r2SCAN gives HfTaNb14 in Cmmm a reflectance (450 nm) of 54 %, a reflectance (550 nm) of 51 %, a reflectance (633 nm) of 55 % and a reflectance (650 nm) of 58 %.

r2SCAN predicts that Y2Ru3Pt in No. 166 has a reflectance (450 nm) of 61 %, a reflectance (550 nm) of 69 %, a reflectance (633 nm) of 69 % and a reflectance (650 nm) of 70 %.

r2SCAN gives ZrGa3Al2 in No. 65 a reflectance (450 nm) of 65 %, a reflectance (550 nm) of 60 %, a reflectance (633 nm) of 62 % and a reflectance (650 nm) of 63 %.

r2SCAN gives V5MoRu2 in No. 139 a reflectance (450 nm) of 59 %, a reflectance (550 nm) of 60 %, a reflectance (633 nm) of 64 % and a reflectance (650 nm) of 64 %.

r2SCAN predicts that Zr4NiGa3 in No. 25 has a reflectance (450 nm) of 42 %, a reflectance (550 nm) of 45 %, a reflectance (633 nm) of 48 % and a reflectance (650 nm) of 48 %.

r2SCAN predicts that TiVGa in P4/nmm has a reflectance (450 nm) of 51 %, a reflectance (550 nm) of 55 %, a reflectance (633 nm) of 57 % and a reflectance (650 nm) of 57 %.

r2SCAN predicts that YHf5N6 in No. 12 has a reflectance (450 nm) of 80 %, a reflectance (550 nm) of 93 %, a reflectance (633 nm) of 95 % and a reflectance (650 nm) of 95 %.

r2SCAN predicts that BaPtGa in No. 198 has a reflectance (450 nm) of 40 %, a reflectance (550 nm) of 47 %, a reflectance (633 nm) of 38 % and a reflectance (650 nm) of 37 %.

r2SCAN+rVV10 predicts that C22H16AgN2O8S8 in P-1 has a reflectance (450 nm) of 14 %, a reflectance (550 nm) of 12 %, a reflectance (633 nm) of 9 % and a reflectance (650 nm) of 8 %.

r2SCAN gives MgRh3Zn4 in P4/mmm a reflectance (450 nm) of 51 %, a reflectance (550 nm) of 57 %, a reflectance (633 nm) of 61 % and a reflectance (650 nm) of 60 %.

r2SCAN gives IrPt2Ga8 in No. 12 a reflectance (450 nm) of 51 %, a reflectance (550 nm) of 51 %, a reflectance (633 nm) of 52 % and a reflectance (650 nm) of 52 %.

r2SCAN predicts that LaNi2Cu in No. 160 has a reflectance (450 nm) of 56 %, a reflectance (550 nm) of 56 %, a reflectance (633 nm) of 53 % and a reflectance (650 nm) of 53 %.